Calculated properties

Task: estimate the r²SCAN result for the P(i) defect in cubic ordered Ge0.125Si0.875 [No. 215] (remark: with the framework broken).
Answer: binding energy of one added P atom -3.17 eV

Task: estimate the r²SCAN result for the P(i) defect in tetragonal LaMg6Ga2 [No. 123].
Answer: binding energy of one added P atom 0.58 eV, volume that one added P atom takes up 25.8 Å³ and change of the cell's net moment with one P atom added 0.00 μB

Q: What does r²SCAN give for the P(i) defect in hexagonal TaRu7 [No. 187]?
A: The binding energy of one added P atom is -1.33 eV, the volume that one added P atom takes up is 17.5 Å³ and the change of the cell's net moment with one P atom added is 0.00 μB.

Q: What does r2SCAN+rVV10 give for interstitial P in Ga2SiTe [I-42d] (remark: with the framework broken)?
A: The binding energy of one added P atom is -2.26 eV.

Task: estimate the r²SCAN result for interstitial P in NbW5 [Cmmm].
Answer: binding energy of one added P atom -4.25 eV, volume that one added P atom takes up 20.5 Å³ and change of the cell's net moment with one P atom added 0.00 μB

Task: estimate the r²SCAN result for the P(i) defect in tetragonal dizirconium silicide [No. 140].
Answer: binding energy of one added P atom -0.83 eV, volume that one added P atom takes up 20.3 Å³ and change of the cell's net moment with one P atom added 0.00 μB

Task: estimate the r²SCAN result for the P(i) defect in tetragonal TiPt6Ga [No. 123] (remark: with the framework broken).
Answer: binding energy of one added P atom -1.93 eV

Q: What does GGA-PBEsol give for interstitial P in Hf12ZrN7 [R-3]?
A: The binding energy of one added P atom is 1.37 eV, the volume that one added P atom takes up is 13.8 Å³ and the change of the cell's net moment with one P atom added is 0.00 μB.